First-principles data

Task: estimate the HSE06 ΔSCF on r2SCAN+rVV10 geometries result for a Hf atom (bonded to 4 N, and to O of the surface) of intact adsorbed Hf(NEtMe)4 on hydroxylated (-111) facet of m-HfO2 bearing 2.3 terminal and 2.3 bridging OH groups plus 2.3 adsorbed H2O per nm² (areal coverage of 0.76 per square nanometer) (remark: its lab check passed, but had no case like this; its calibration, in a metal, may not carry over; at best metastable, as a reacted form is lower; a bond of the surface opens; less sure for a transition metal in a compound).
Answer: EB(Hf 4f7/2) (adsorbate-free surface E_vac = 0, calibrated to one experimental line) 20.20 eV